Simulation summary

Formula & Space group & Theory & Result \\
\hline
MgHfIrAl & F-43m & PET-OMat-S (machine-learned potential) & lowest zone-center optical phonon frequency (negative if imaginary) 130.8 cm⁻¹ \\
Ga4S4TeSe & Imm2 & r²SCAN & electron effective mass m* 0.45 m0 \\